Computed values

Task: estimate the r2SCAN+rVV10 and r2SCAN result for BiAs2S4 (space group P1) (remark: signs depend on the cell's orientation).
Answer: piezo constant e31 -0.10 C/m2, piezo constant e32 -0.21 C/m2, piezo constant e33 -0.99 C/m2, piezo constant e34 -0.11 C/m2, piezo constant e35 -0.03 C/m2 and piezo constant e36 0.27 C/m2

Task: estimate the DFT (r2SCAN) result for ZnInGaSeS3 (space group P1) (remark: signs depend on the cell's orientation).
Answer: piezo constant e11 0.02 C/m2, piezo constant e12 0.02 C/m2, piezo constant e13 0.02 C/m2, piezo constant e14 -0.16 C/m2, piezo constant e15 0.06 C/m2 and piezo constant e16 0.00 C/m2

Q: What does DFT (r2SCAN) give for Cu2ZnSiTeSe3 (space group Cm) (remark: signs depend on the cell's orientation)?
A: The piezo constant e31 is -0.05 C/m2, the piezo constant e32 is 0.04 C/m2, the piezo constant e33 is 0.03 C/m2 and the piezo constant e35 is -0.01 C/m2.

Task: estimate the DFT (r2SCAN) result for ZnAl2Se2S2 (space group C2) (remark: signs depend on the cell's orientation).
Answer: piezo constant e14 -0.01 C/m2, piezo constant e16 0.13 C/m2, piezo constant e21 0.14 C/m2, piezo constant e22 0.00 C/m2, piezo constant e23 -0.11 C/m2 and piezo constant e25 0.00 C/m2

Q: What does r2SCAN and HSE06 give for K2Cu(CO3)2 (space group Fdd2) (remark: signs depend on the cell's orientation)?
A: The piezo constant e15 is -0.11 C/m2, the piezo constant e24 is -0.13 C/m2, the piezo constant e31 is 0.02 C/m2, the piezo constant e32 is 0.42 C/m2 and the piezo constant e33 is -0.08 C/m2.

Q: What does DFT (r2SCAN) give for ordered Mg0.75Zn0.25O (space group P-43m) (remark: signs depend on the cell's orientation)?
A: The piezo constant e14 is 0.77 C/m2.

Task: estimate the DFT (r2SCAN) result for YP3O9 (space group Cc) (remark: signs depend on the cell's orientation).
Answer: piezo constant e31 0.01 C/m2, piezo constant e32 0.07 C/m2, piezo constant e33 -0.06 C/m2 and piezo constant e35 -0.07 C/m2

Task: estimate the r2SCAN+U and HSE06 result for ScV2O6 (space group Cm) (remark: signs depend on the cell's orientation).
Answer: piezo constant e11 -0.12 C/m2, piezo constant e12 0.46 C/m2, piezo constant e13 -0.07 C/m2, piezo constant e15 0.09 C/m2, piezo constant e24 0.92 C/m2 and piezo constant e26 0.35 C/m2